- C10H9N3O4 (P-1): r2SCAN+SOC valence spin splitting 0.00 meV, valence spin splitting coefficient α 0.00 eV Å, conduction spin splitting 0.00 meV, conduction spin splitting coefficient α 0.00 eV Å
- Ga6Pd5Y3 (Pmmn, orthorhombic): DFT-r2SCAN mean Bader charge (Y) 1.74 e, mean Bader charge (Pd) -1.08 e, mean Bader charge (Ga) 0.03 e
- C14H13BrO4 (P-1): r2SCAN+rVV10 electrons per atom (filled shells, Br 4p) 5.0, band centre from the valence band top (filled shells, Br 4p) -2.42 eV
- LuNiSn (Pnma, orthorhombic): DFT-r2SCAN volume 19 Å³/atom
- AuSeTl (Pmma, orthorhombic): r2SCAN+rVV10 distance to the next valence band 0.33 eV
- Mg2Na3O6Os (C2/m, monoclinic): r2SCAN shifted to the HSE06 gap onset of direct absorption at 1 per μm 2.95 eV, computed onset above band gap 0.10 eV, onset of direct absorption at 10 per μm 3.16 eV, direct absorption at 589 nm 0.00 per μm, efficiency of an ideal solar cell 0.5 μm thick by direct absorption 4.1 %
- Al5Ni2Sc (Immm, orthorhombic): DFT-r2SCAN quadrupole coupling size (Ni) 4.04 MHz, highest NQR line (Ni) 2.05 MHz
- RhRuY2Zn (Imm2, orthorhombic): DFT-r2SCAN mean Bader charge (Y) 1.59 e, mean Bader charge (Ru) -1.49 e, mean Bader charge (Rh) -1.51 e, mean Bader charge (Zn) -0.19 e